the gas-phase ion-pair formation e⁻ + IrCp(CO)(PF3) → IrCp(CO)⁺ + PF3⁻ + e⁻ by r2SCAN-D4//ωB97X-D3(BJ) (remark: not checked against measurements) -> Eth (thermochemical, 0 K) 10.25 eV
gas-phase ion-pair formation e⁻ + V(vinyl)Cl3 → V(vinyl)Cl2⁺ + Cl⁻ + e⁻ by r2SCAN-D4//ωB97X-D3(BJ) (remark: not checked against measurements; a ground state's spin is unsure) -> Eth (thermochemical, 0 K) 7.94 eV
gas-phase reaction e + CH2ClCH2Cl → CH2ClCHCl + H⁺ + 2e, parent molecule: 1,2-dichloroethane by B2GP-PLYP-D3(BJ)//ωB97X-D3(BJ) (remark: this method's mean absolute error is over its lab check's limit) -> Eth (thermochemical, 0 K) 17.61 eV
gas-phase dissociative ionization e⁻ + Sb(iPr)Cl2 → SbCl2⁺ + iPr + 2 e⁻ by PBE0-D3(BJ)//ωB97X-D3(BJ) (remark: not checked against measurements) -> Eth (thermochemical, 0 K) 10.53 eV
gas-phase dissociative attachment (e + La(NH2)2 → NH2⁻ + La(NH2)) by r2SCAN-D4//ωB97X-D3(BJ) (remark: not checked against measurements) -> Eth (thermochemical, 0 K) 3.19 eV
the gas-phase dissociative ionization e⁻ + Ga(vinyl)2 → Ga(vinyl)⁺ + C2H3 + 2 e⁻ by CCSD(T)//ωB97X-D3(BJ) (remark: not checked against measurements) -> Eth (thermochemical, 0 K) 9.71 eV
gas-phase reaction e + PH(OH) → P(OH) + H⁺ + 2e by PBE0-D3(BJ)//ωB97X-D3(BJ) (remark: not checked against measurements) -> Eth (thermochemical, 0 K) 16.67 eV
S⁻ formation via the gas-phase ion-pair process PdS + e → S⁻ + Pd⁺ + e by CCSD(T)//ωB97X-D3(BJ) (remark: not checked against measurements; includes a large, rough spin-orbit shift) -> Eth (thermochemical, 0 K) 8.87 eV
gas-phase ion-pair formation e⁻ + Mo(NtBu)2Me → Mo(NtBu)Me⁻ + NtBu⁺ (rearranged) + e⁻ by PBE0-D3(BJ)//ωB97X-D3(BJ) (remark: not checked against measurements) -> Eth (thermochemical, 0 K) 9.88 eV
the gas-phase dissociative ionization e⁻ + IrCl(CO) → Ir(CO)⁺ + Cl + 2 e⁻ by ωB97M-V//ωB97X-D3(BJ) (remark: not checked against measurements) -> Eth (thermochemical, 0 K) 11.91 eV
gas-phase dissociative ionization e⁻ + (CF3)2C=CH2 → CF3CCH2 + CF3⁺ + 2 e⁻, parent molecule: hexafluoroisobutene by CCSD(T)//ωB97X-D3(BJ) -> Eth (thermochemical, 0 K) 13.61 eV
gas-phase dissociative electron attachment e⁻ + Si(OH)3(OMe) → Si(OH)2(OMe) + OH⁻ by B2GP-PLYP-D3(BJ)//ωB97X-D3(BJ) (remark: not checked against measurements) -> Eth (thermochemical, 0 K) 4.08 eV
gas-phase dissociative ionization e⁻ + Mo(iPrCp)H → Mo(iPrCp) + H⁺ + 2 e⁻ by r2SCAN-D4//ωB97X-D3(BJ) (remark: not checked against measurements; a ground state's spin is unsure) -> Eth (thermochemical, 0 K) 16.64 eV
gas-phase dissociative electron attachment e⁻ + InCl2(StBu) → InCl2⁻ + StBu by PBE0-D3(BJ)//ωB97X-D3(BJ) (remark: not checked against measurements) -> Eth (thermochemical, 0 K) -0.37 eV
reaction HfF2Cl(g) + e⁻ → HfFCl⁺(g) + F(g) + 2e⁻ by CCSD(T)//ωB97X-D3(BJ) (remark: not checked against measurements) -> Eth (thermochemical, 0 K) 14.39 eV
gas-phase dissociative electron attachment e⁻ + ScCl2(NEtMe) → ScCl(NEtMe) + Cl⁻ by ωB97M-V//ωB97X-D3(BJ) (remark: not checked against measurements) -> Eth (thermochemical, 0 K) 1.73 eV
Si⁻ formation from gaseous Si(NSi2H6) by electron attachment with loss of neutral NSi2H6 by CCSD(T)//ωB97X-D3(BJ) (remark: not checked against measurements) -> Eth (thermochemical, 0 K) 3.13 eV
Cl⁻ formation via the gas-phase ion-pair process ScCl + e → Cl⁻ + Sc⁺ + e by r2SCAN-D4//ωB97X-D3(BJ) (remark: not checked against measurements; a ground state's spin is unsure; an electronic state is unsure) -> Eth (thermochemical, 0 K) 7.51 eV
gas-phase dissociative ionization e⁻ + NMe → N + CH3⁺ + 2 e⁻ by r2SCAN-D4//ωB97X-D3(BJ) (remark: not checked against measurements) -> Eth (thermochemical, 0 K) 13.29 eV
the gas-phase dissociative electron attachment e⁻ + SnOF → SnO⁻ + F by r2SCAN-D4//ωB97X-D3(BJ) (remark: not checked against measurements) -> Eth (thermochemical, 0 K) 2.39 eV
gas-phase dissociative ionization e⁻ + GeH3(NHtBu) → GeH2(NHtBu)⁺ + H + 2 e⁻ by B2GP-PLYP-D3(BJ)//ωB97X-D3(BJ) (remark: not checked against measurements) -> Eth (thermochemical, 0 K) 9.62 eV
the gas-phase dissociative ionization e⁻ + HfCl(OH) → HfCl + OH⁺ + 2 e⁻ by r2SCAN-D4//ωB97X-D3(BJ) (remark: not checked against measurements; the spin-orbit correction may lower a closed shell slightly too much) -> Eth (thermochemical, 0 K) 18.78 eV
WO2⁻ formation by electron attachment to gas-phase WO2Cl with loss of a neutral chlorine atom by ωB97M-V//ωB97X-D3(BJ) (remark: not checked against measurements) -> Eth (thermochemical, 0 K) 2.67 eV
the gas-phase dissociative electron attachment e⁻ + AlOCl2 → AlCl2⁻ + O by r2SCAN-D4//ωB97X-D3(BJ) (remark: not checked against measurements) -> Eth (thermochemical, 0 K) 2.50 eV